Simulation summary

Pd4Ag3Au (I4/mmm) | DFT-r2SCAN | average Bader volume per Pd atom 16.1 Å3 | average Bader volume per Ag atom 15.3 Å3 | average Bader volume per Au atom 17.9 Å3